DFT results

rev-vdW-DF2 run on trigonal Ga₂TeSe [P-3m1] finished: volume = 28.0 Å³/atom
PBEsol run on MgPb4S4Se [R3m] finished: volume = 24.6 Å³/atom
r²SCAN run on orthorhombic Nb₆Pd₃Au [Amm2] finished: volume = 17.0 Å³/atom
PET-OMAD-S (machine-learned potential) run on tetragonal CdSn₄Se₅ [I4/m], under biaxial strain of +1.5% in the (001) plane finished: volume = 26.2 Å³/atom
r2SCAN+D4 run on orthorhombic CS₂ [Cmce], external pressure of 1 GPa finished: volume = 23.3 Å³/atom
r²SCAN run on trigonal Rb₂AgCrI₆ [P-3m1], FM ordering finished: volume = 40.5 Å³/atom
MACE-MPA-0 (machine-learned potential) run on rhombohedral H₂TaNbO₆ [R3] finished: volume = 9.3 Å³/atom
r²SCAN run on hexagonal Os₃Ge [P6₃/mmc] finished: volume = 14.2 Å³/atom
r²SCAN run on rhombohedral Na₄BaAs₂ [R-3m] finished: volume = 27.0 Å³/atom
r²SCAN run on tetragonal Ti₄Ru₂NiAl₉ [P4mm] finished: volume = 14.7 Å³/atom
LDA run on orthorhombic Ag₂Al [Cmcm] finished: volume = 15.7 Å³/atom
r²SCAN run on orthorhombic AgGe₂As₃ [Imm2] finished: volume = 23.9 Å³/atom